Formula, System, Functional, Remark, Result
(101) surface of α-cristobalite SiO2 with a single-silanol density of 4.9 nm⁻², "C atom (in C13H17HfO4; bonded to H, 2 C and Hf; C-C 1.41 to 1.42 Å, C-Hf 2.53 Å; one of 4 alike) of the adsorbed product of the step O-Hf(MeCp)2(OMe)* + O3 → O-Hf(MeCp)(OMe)(MeCpO3)* (earlier: Hf(MeCp)2Me(OMe) binds at O-H and loses Me as CH4), θ = 0.61 nm⁻²", HSE06 ΔSCF on r2SCAN+rVV10 geometries, not checked against measurements; the product may have lower forms, "core-level C 1s binding-energy shift (relative to C bonded to H, 2 C and Hf in gaseous Hf(MeCp)2Me(OMe), a mean over 4 such atoms) 0.56 eV"
clean (001)-oriented monoclinic HfO2 surface, "C atom (in C3H9Si; bonded to 3 H and Si; C-Si 1.88 Å) of reacted SiHMe3 (split into C3H9Si (on Hf and O) and H (on Hf)), θ = 0.95 nm⁻²", PBEsol ΔSCF on r2SCAN+rVV10 geometries, "not checked against measurements; the surface is metastable, as it has a lower form; other products may be lower", core-level C 1s binding-energy shift (relative to C bonded to 3 H and Si in gaseous SiHMe3) -0.05 eV